With r2SCAN+rVV10+SOC, we obtain for SnPtS2Se2 in C2 a calculated HOMO-LUMO energy gap ΔEHL of 0.000 eV. Calculations on Se-site Sb (Sb_Se) (site 2 of 8) in trigonal SnZrHf₂Se₈ in P3m1 (site fraction 1/24) with r2SCAN+D3(BJ) yield a calculated HOMO-LUMO energy gap ΔEHL of 0.000 eV. With hybrid DFT (HSE06), we obtain for a neutral Ge monovacancy (V_Ge) (site 8 of 8) in monoclinic Sn₃Ge₈Si in Cm (36-atom supercell) a calculated HOMO-LUMO energy gap ΔEHL of 0.000 eV. With r2SCAN0, we obtain for Mg-site Ga (Ga_Mg) (site 3 of 3) in monoclinic Zn₃Cd₂Mg₃S₈ in Pm (site fraction 1/6) a calculated HOMO-LUMO energy gap ΔEHL of 0.000 eV. Calculations on Ba-site Lu (Lu_Ba) in tetragonal CuBaN in P4₂/mmc (site fraction 1/8) with hybrid DFT (HSE06) yield a calculated HOMO-LUMO energy gap ΔEHL of 0.000 eV. Calculations on Zn-site Pt (Pt_Zn) in Al₂ZnO₄ spinel (site fraction 1/4) with DFT-PBEsol yield a calculated HOMO-LUMO energy gap ΔEHL of 0.000 eV. Calculations on a neutral Si interstitial in Sn4Ge3Si5 in Pm (24-atom cell) with hybrid DFT (HSE06) yield a calculated HOMO-LUMO energy gap ΔEHL of 0.128 eV. With DD-PBE0, we obtain for a neutral Cu interstitial in AuAgF6 in P312 (24-atom cell) a calculated HOMO-LUMO energy gap ΔEHL of 0.455 eV, a total spin moment per cell of 1 μ_B and a largest single-site spin moment (m_max) of 0.688 μ_B. Calculations on monoclinic Pd₂US₄ in C2/c with hybrid DFT (HSE06) yield a calculated HOMO-LUMO energy gap ΔEHL of 1.538 eV and a largest single-site spin moment (m_max) of 1.887 μ_B. With hybrid DFT (HSE06), we obtain for a neutral O monovacancy (V_O) (next to 1 Ge) in melilite-type FeBa₂Ge₂O₇ (48-atom supercell) a calculated HOMO-LUMO energy gap ΔEHL of 2.301 eV, a total spin moment per cell of 16 μ_B and a largest single-site spin moment (m_max) of 3.475 μ_B. With DFT (LDA), we obtain for Cl substituting for S (next to 3 Sn) in ZrSn3S4Se4 in C2/m (1 in 8) a calculated HOMO-LUMO energy gap ΔEHL of 0.000 eV. Calculations on O substituting for N in Ga4NAs2Sb in I-42m (1 in 4) with DFT (LDA) yield a calculated HOMO-LUMO energy gap ΔEHL of 0.000 eV. With r2SCAN+rVV10, we obtain for O-site N (N_O) in tetragonal LiNaSeO₄ in I4̄ (25% N doping) a calculated HOMO-LUMO energy gap ΔEHL of 1.542 eV. Calculations on a neutral Fe monovacancy (V_Fe) in tetragonal AlFeLa₂O₆ in I4/m (40-atom supercell) with DFT (r2SCAN) (remark: not the ground state) yield a calculated HOMO-LUMO energy gap ΔEHL of 0.000 eV. With SG4, we obtain for Cu-site Pd (Pd_Cu) in tetragonal SnHgCuAgTe₄ in I4̄ (site fraction 1/5) a calculated HOMO-LUMO energy gap ΔEHL of 0.000 eV. With hybrid DFT (HSE06), we obtain for a neutral Nb monovacancy (V_Nb) (site 3 of 3) in triclinic Nb₃LiO₈ in P1 (36-atom supercell) a calculated HOMO-LUMO energy gap ΔEHL of 2.537 eV, a total spin moment per cell of 3 μ_B and a largest single-site spin moment (m_max) of 0.856 μ_B. Calculations on a neutral Ag monovacancy (V_Ag) (site 2 of 2) in triclinic AgPS₄ in P1̄ (36-atom supercell) with HSE06+D3(BJ) yield a calculated HOMO-LUMO energy gap ΔEHL of 1.252 eV, a total spin moment per cell of 1 μ_B and a largest single-site spin moment (m_max) of 0.267 μ_B. With hybrid DFT (HSE06), we obtain for Ge substituting for O in rock-salt CaO in Fm-3m (6.25% Ge) a calculated HOMO-LUMO energy gap ΔEHL of 0.351 eV, a total spin moment per cell of 2 μ_B and a largest single-site spin moment (m_max) of 0.723 μ_B. Calculations on Ta substituting for Y (6-fold site) in Y2VO5 in C2/c (1 in 8) with hybrid DFT (HSE06) yield a calculated HOMO-LUMO energy gap ΔEHL of 2.302 eV, a total spin moment per cell of 6 μ_B and a largest single-site spin moment (m_max) of 1.524 μ_B. With HSE03, we obtain for Bi-site Ti (Ti_Bi) (site 2 of 2) in orthorhombic Bi₂Sr₂O₅ in Pnma (site fraction 1/8) a calculated HOMO-LUMO energy gap ΔEHL of 1.417 eV, a total spin moment per cell of 1 μ_B and a largest single-site spin moment (m_max) of 0.399 μ_B. Calculations on Zr-site Hf (Hf_Zr) in tetragonal SnZr₂SiTe₂ in P4̄m2 (site fraction 1/8) with DFT (r2SCAN) yield a calculated HOMO-LUMO energy gap ΔEHL of 0.000 eV. Calculations on Zr-site Y (Y_Zr) in monoclinic Pd₄TiZrHfAs₄ in Pm (site fraction 1/4) with DFT-PBEsol yield a calculated HOMO-LUMO energy gap ΔEHL of 0.000 eV. Calculations on orthorhombic SnPb₃S₄ in Pmm2 with vdW-DF-cx yield a calculated HOMO-LUMO energy gap ΔEHL of 0.018 eV. Calculations on Te-site P (P_Te) in monoclinic AlCsTe₂ in C2/c (site fraction 1/24) with PBE0-1/3 yield a calculated HOMO-LUMO energy gap ΔEHL of 2.542 eV, a total spin moment per cell of 1 μ_B and a largest single-site spin moment (m_max) of 0.333 μ_B.